Calculated properties

Si host + 1 B + 1 Sb − 4 Si (config. 273041) was studied in DFT (r2SCAN), where its relative energy (starting structure = 0) equals -2.10 eV.
Al2O3: α-Al2O3 with 4 N added and 2 O removed, in charge state −2, structure 2a3b9c was studied in DFT (r2SCAN), where its relative energy (starting structure = 0) equals -0.71 eV.